compound & space group & theory & remark & net magnetic moment μ [Bohr magnetons per atom] \\
\hline
Y2ZrO5 & Pnma & HSEsol & - & 0.00 \\
hexagonal dysprosium copper germanide (DyCuGe) & P63mc, No. 186 & DFT (r2SCAN) & 4f moments left out & 0.00 \\
rhombohedral manganese fluoride (Mn7F16) & R-3, No. 148 & r²SCAN+U & - & 0.00 \\
orthorhombic magnesium cadmium sulfide (MgCd2S3) & Cmc21, No. 36 & r²SCAN+rVV10 & - & 0.00 \\
tetragonal mercury beryllium selenide (Hg3BeSe4) & I-42m, No. 121 & HSE06+D3 & - & 0.00 \\
B2 RuTa & Pm-3m, No. 221 & DFT (r2SCAN) & - & 0.27 \\
CuBeGaTe3 & Cm & DFT (r2SCAN) & - & 0.00 \\
rhombohedral zinc lead bismuth antimonide (ZnPbBiSb) & R3m, No. 160 & r²SCAN+rVV10 & - & 0.00 \\